Computed values

When Ge<sub>0.5</sub>Si<sub>0.5</sub>(001) with a SiO<sub>2</sub> overlayer is calculated with r²SCAN with HSE06 band edges (remark: the glass was annealed by switching bonds; this method missed its lab check), the internal photoemission barrier is 3.27 eV.